DFT results

(010) Au4GeBi2 surface (P2_1/m), 9.2 Å thick
functional: HSE06
calculated band gap: 0.00 eV

V4Al5 (I4/mmm), (001) surface, 5.3 Å film
functional: r2SCAN+rVV10
density of states within about 0.2 eV of the Fermi energy: 0.902 states/eV per atom

Cd2SnPbPAs3 (P1)
functional: HSE06
mixing enthalpy with respect to C2 Cd2Sn2PAs3 and C2 Cd2Pb2PAs3: 1.784 meV per atom

ordered Sn0.25Si0.75 (P-4m2), neutral vacant Si site (site 3 of 5), supercell of 24 atoms
functional: HSE06
remark: doubtful
cell spin magnetic moment: 0.000 Bohr magnetons

MgCd5HgTe7 (P1)
functional: HSE06
unit-cell edge length a: 4.640 angstrom
b-axis length: 10.34 angstrom
length of lattice vector c: 11.34 angstrom

Ag3ZnAl6 (P-3m1), neutral Al-on-Ag antisite (site 2 of 2), 40-atom cell, from the pure elements
functional: SCAN+rVV10
remark: doubtful: it includes the strain energy of another functional's geometry
ΔE_f: 0.47 eV

AgTlO2 (R-3m), (11-20) surface, 8.6 Å film
functional: PET-OMAD-S (machine-learned potential)
surface energy: 0.56 J/m²

(0001) ZrCu3 surface (P6_3/mmc), 6.3 Å thick
functional: r2SCAN
work function Φ: 4.21 eV

Hg2Zn3Se3Te2 (Cm), In substituting for Zn (site 1 of 3), 1 in 9
functional: HSE06
calculated largest energy gap near the Fermi level: 0.618 eV
calculated energy gap between occupied and unoccupied states: 0.000 eV

Ba2Mg4InGa3 (P-4m2), Li substituting for Mg (site 2 of 3), 1 in 16
functional: r2SCAN
unit-cell edge length a: 4.811 angstrom
length of lattice vector c: 11.62 angstrom
mean distance between the dopant and its 4 nearest neighbours: 2.802 angstrom
change in average atomic volume: -0.152 %

In7AlP4As4 (Cm)
functional: r2SCAN
unit-cell edge length a: 7.288 angstrom
b-axis length: 4.208 angstrom
length of lattice vector c: 27.61 angstrom

(010) MgCd3S2Te2 surface (Cm), 10.9 Å thick
functional: PET-MAD-S 1.6+D3(BJ) (machine-learned potential)
surface energy: 0.48 J/m²

Cr23C6 (Fm-3m), Au substituting for Cr (4-fold site), 1 in 23
functional: mBEEF
density of states within about 0.4 eV of the Fermi energy: 0.769 states/eV per atom

Sc5Co4Sn (P4/mmm)
functional: r2SCAN
remark: doubtful: it relaxed to a cell whose proportions differ from the given one's by over 8%
calculated band gap: 0.00 eV

Sr2ScRuO6 (C2/m), neutral vacant Sr site, 30-atom simulation cell, with respect to the elemental phases
functional: r2SCAN
remark: not the ground state; doubtful
ΔE_f: 8.40 eV

Cd4S3Se (C2/m), (010) surface, 3.9 Å film
functional: LDA
conduction band minimum below the vacuum level: 4.54 eV

Ti3Ir2NiInAl2 (Amm2)
functional: SevenNet-l3i5 (machine-learned potential)
mean atomic volume: 15.3 Å³ per atom

VGa2O4 (Imma), neutral vacant Ga site (4-fold site), supercell of 28 atoms
functional: HSE06
density of states within about 0.4 eV of the Fermi energy: 0.114 states/eV per atom
spin polarization near the Fermi level: 68.00 %
cell spin magnetic moment: 0.984 Bohr magnetons
largest local magnetic moment (spin contribution): 2.101 Bohr magnetons

Pt2Cu (I4_1/amd)
functional: optB86b-vdW
remark: doubtful
density of states within about 0.4 eV of the Fermi energy: 0.425 states/eV per atom

Y2Au3Ge (Pmm2)
functional: PET-OMat-S (machine-learned potential)
mean atomic volume: 21.4 Å³ per atom

Ga5AlAs2Sb4 (Pm), Hg dopant on an Al site, 1 in every 4 substituted
functional: LDA
remark: doubtful: it includes the strain energy of another functional's geometry
substitutional energy: 1.11 eV

(100) FePtNi2 surface (I-4m2), 3.6 Å thick
functional: PBEsol
density of states within about 0.2 eV of the Fermi energy: 1.133 states/eV per atom
spin polarization near the Fermi level: -64.76 %
largest local magnetic moment (spin contribution): 3.091 Bohr magnetons

(11-20) La6RhCo2 surface (P-31m), 13.9 Å thick
functional: HSE06
remark: doubtful: it includes the strain energy of another functional's geometry
surface energy: 0.85 J/m²

Ca2Ir4NiP3 (P-4m2), Mn dopant on an Ir site (site 3 of 3), 1 in every 12 substituted
functional: r2SCAN
substitutional energy: 0.61 eV